Computed values

PdP3 (Im-3) | r²SCAN | atomic volume 17.1 Å^3/atom
YSc4O (Cmcm) | r²SCAN | atomic volume 21.0 Å^3/atom